[Sb(NH$_{3}$)(OH)$_{3}$] in aqueous solution, SS-4 geometry, singlet spin state; B3LYP-D4/C-PCM with no outer waters; highest harmonic vibrational frequency: 3780 cm-1